K4Cl3Br in R-3m, +2% biaxial strain in the (0001) plane by DFT (PBEsol) => static dielectric constant 6
4H-ZnS, +3.6% isotropic strain within the (0001) plane by DFT (PBE) => static dielectric constant 10; vs experimental value: unstrained ZnS (phase not stated): static permittivity = 8.7
monoclinic zirconium chloride (ZrCl4) in P2/c, +2.4% isotropic strain within the (010) plane by PBE+D3(BJ) => static dielectric constant 6
cubic spinel Zn2SiO4 by DFT (PBEsol) => static dielectric constant 12; vs experimental value: Zn2SiO4 (willemite, R-3): static permittivity = 6.6 (ceramic, millimetre-wave frequency)
hexagonal La2O3 in P-3m1, +3% (0001) biaxial strain, out-of-plane dimension fixed by revPBE => static dielectric constant 72; vs experimental value: unstrained La2O3 (P-3m1): static permittivity = 30 (approximate value)
trigonal indium aluminum nitride (InAlN2) in P3m1 by DFT (PBEsol) (remark: doubtful) => static dielectric constant 11
rhombohedral yttrium oxide (Y2O3) in R-3c, -0.75% isotropic strain within the (0001) plane by DFT (PBE) => static dielectric constant 16; vs experimental value: unstrained Y2O3 (cubic, Ia-3): static permittivity = 15
trigonal SnSi3C4 in P3m1, +0.75% isotropic strain within the (0001) plane by DFT (PBE) => static dielectric constant 11
gamma-Si3N4 by DFT (PBEsol) => static dielectric constant 12; vs experimental value: Si3N4 (phase not stated): static permittivity = 7 (298 K)
trigonal beryllium zinc sulfide (BeZnS2) in P3m1, +3% (0001) biaxial strain, out-of-plane dimension fixed by DFT (PBE) => static dielectric constant 9
α-LiFeO2-type LiInO2, +3.6% isotropic strain within the (100) plane by DFT (PBEsol) => static dielectric constant 36
trigonal yttrium gallium nitride (YGaN2) in P3m1 by DFT (PBE) (remark: doubtful) => static dielectric constant 15